{"formula": "cadmium antimonide", "sg": "No. 61", "xc": "SevenNet-l3i5 (machine-learned potential)", "E_form [eV per atom]": -0.05, "lab value": "formation enthalpy -15.1 kJ/mol (298 K)"}